| Crystal | Symmetry | Case | Theory | Density of electronic states g(E) within roughly 0.4 eV on either side of the Fermi level [states/eV per atom] |
|---|---|---|---|---|
| C3Hf2OZr2 | R-3m | N-on-O substitution (N(O)), sublattice concentration 1/4 | DFT-PBEsol | 0.266 |
| intermetallic Ta2Mo3 | R-3m | - | DFT-HSE06 | 0.398 |
| intermetallic Sr5Al5Sn | P-6m2 | Pb-on-Al substitution (Pb(Al)) (3-fold site), sublattice concentration 1/20 | rev-vdW-DF2 | 0.387 |
| intermetallic Y6CoSn2 | P31m | - | OFR2 | 1.225 |